DFT results

compound; symmetry; case; theory; remark; result; experimental value
TaCoNiAl; P3m1; 3 + 3 superlattice; GGA-PBEsol; -; incompressibility 213 GPa; -
ScNbN2; No. 160; -; HSE; -; directionally averaged hole effective mass (harmonic mean) 0.114 m_e; -
MgAgHf2Zr2Pd2; P4mm; 3 + 3 superlattice; GGA-PBEsol; -; density of states within about 0.4 eV of the Fermi energy 0.549 states/eV per atom; -
AlAg; No. 164; 2 + 2 superlattice; GGA-PBEsol; -; "density of states within about 0.4 eV of the Fermi energy 0.292 states/eV per atom; shear modulus (VRH average) 26.42 GPa; Hill-averaged Young's modulus 72.90 GPa; Poisson's ratio (Voigt–Reuss–Hill average) 0.380; polycrystalline longitudinal sound velocity 4.456 km/s; polycrystalline shear wave velocity 1.964 km/s"; -
antiperovskite AlY3C; -; -; HSE; -; calculated band gap 0.00 eV; -
hexagonal Gd2O3; P-3m1; -; GGA-PBEsol; -; maximum local spin moment 6.778 Bohr magnetons; -
Y5P; R-3m; -; SevenNet-0 (machine-learned potential); doubtful: it relaxed to a cell whose proportions differ from the given one's by over 8%; volume per atom 30.2 Å3/atom; -
Mn2Co4SiGe; No. 123; 1 + 1 superlattice; DFT-LDA; -; magnetization M 1.25 μB per atom; -
Mg2TiGeO6; Amm2; 2 + 2 superlattice; GGA-PBEsol; -; formation energy from the elements -2.53 eV per atom; -
Mg2SnGeO6; No. 38; 2 + 2 superlattice; revM11; -; "strong-absorption onset (α = 10 μm⁻¹) 10.64 eV; reflectivity R(λ = 589 nm) 5.533 %; refractive index at 589 nm 1.615; imaginary refractive index (589 nm) 0.000; refractive index at 193 nm 1.685; imaginary refractive index (193 nm) 0.000"; -
AgCuCdSnSe2S2; No. 5; 1 + 1 superlattice; HSE; -; median of the optical transition energies 4.649 eV; -
Zr2Mn2Co2SnPb; No. 115; 1 + 1 superlattice; r²SCAN; "not the ground state; doubtful: the cells may be in different spin or electronic states, so their differences needn't come from the stated change"; magnetization M 1.13 μB per atom; -
ZnCdGa2O5; No. 160; 2 + 2 superlattice; HSE; -; calculated band gap 1.30 eV; -
RuIrNi4Al2C; P4mm; 1 + 1 superlattice; GGA-PBEsol; -; volume per atom 11.5 Å3/atom; -
AuO; No. 12; -; DFT-LDA; doubtful: the gap is so narrow that the bands may be crossed or inverted; calculated band gap 0.02 eV; -
ScCoBC; No. 25; 1 + 1 superlattice; GGA-PBEsol; -; θD from elastic constants 568.1 K; -
PdPtSi; No. 123; 2 + 2 superlattice; r²SCAN; -; volume per atom 15.4 Å3/atom; -
MoWO6; No. 143; 1 + 1 superlattice; r²SCAN; -; formation energy from the elements -2.15 eV per atom; -
TiGeO4; No. 4; 4 + 4 superlattice; HSE; -; calculated band gap 5.55 eV; -
BaPbTi2O6; No. 99; 2 + 2 superlattice; HSE; -; volume per atom 12.7 Å3/atom; -
VCrB2; No. 12; 2 + 2 superlattice; r²SCAN; -; "average bond length from Cr to its 7 closest atoms 2.208 Å; average bond length from V to its 7 closest atoms 2.220 Å"; -
metacinnabar (HgS); -; -; CHGNet 0.3.0 (machine-learned potential); -; "shear modulus (VRH average) 13.89 GPa; Hill-averaged Young's modulus 38.66 GPa; single-crystal elastic constant C11 73.37 GPa; single-crystal elastic constant C12 52.24 GPa; single-crystal elastic constant C44 16.69 GPa; Poisson's ratio (Voigt–Reuss–Hill average) 0.391"; C11 81.3 GPa (β, 300 K), C12 62.2 GPa (β, 300 K), C44 26.4 GPa (β, 300 K)
Cu3FeSe2S2; No. 35; 1 + 1 superlattice; HISS; -; "density of states within about 0.4 eV of the Fermi energy 0.303 states/eV per atom; spin polarization P close to the Fermi level 88.49 %; maximum local spin moment 3.582 Bohr magnetons"; -
CrMoCN; No. 164; -; r²SCAN; -; volume per atom 9.2 Å3/atom; -
Sr4SeSTe2; No. 25; -; LAK; doubtful: it includes the strain energy of another functional's geometry; formation energy from the elements -2.11 eV per atom; -
Rh3Co; No. 221; -; MACE-MPA-0 (machine-learned potential); -; volume per atom 13.6 Å3/atom; -
TaS2; -; 2D slab, two layers, parallel, S over S; r2SCAN+D3(BJ); -; "a-axis lattice constant 3.325 Å; ⟨dNN⟩ 2.468 Å; thickness excluding van der Waals radii 9.742 Å; vertical separation of the two layer centers 6.636 Å"; -
Li2Nb2FeRuPb2; No. 115; 2 + 2 superlattice; GGA-PBEsol; -; directionally averaged hole effective mass (harmonic mean) 0.811 m_e; -
IrRhSi2; P21/m; 1 + 1 superlattice; SG4; -; calculated band gap 0.00 eV; -
Zr2PtCo3Ge4; No. 115; -; MS0; doubtful: it includes the strain energy of another functional's geometry; formation energy from the elements -0.64 eV per atom; -
wurtzite MgS; -; -; mTASK; -; directionally averaged hole effective mass (harmonic mean) 0.892 m_e; -
Re2AlGaSi2; No. 99; 1 + 1 superlattice; BLYP; -; calculated band gap 0.37 eV; -